Simulation summary

[DFT (r2SCAN)] LaMnSbO (space group P4/nmm), (101)-oriented surface, outermost layer La, subsurface MnO: offset of occupied surface levels above the VB edge = 0.19 eV, isotropic surface stress f (tensile positive) = 0.0 N/m
[r²SCAN+rVV10] C13H14Cl2N2Pb (space group P2_1/m), (001)-oriented surface, outermost layer 2 H, subsurface 2 H and Cl: offset of occupied surface levels above the VB edge = 0.20 eV, isotropic surface stress f (tensile positive) = 0.1 N/m
[r²SCAN+rVV10] CsCuBr3 (space group C2221), (011) surface, ending in Br over Cu (out of CuBr), half a plane of Br, Br (out of CuBr) and Br: offset of occupied surface levels above the VB edge = 0.13 eV, onset of empty surface states below the bulk CB edge = 0.17 eV, isotropic surface stress f (tensile positive) = 0.2 N/m
[DFT (r2SCAN)] InGaN2 (space group Pmc2_1), (010)-oriented surface, outermost layer N, subsurface Ga: offset of occupied surface levels above the VB edge = 0.37 eV, isotropic surface stress f (tensile positive) = -1.9 N/m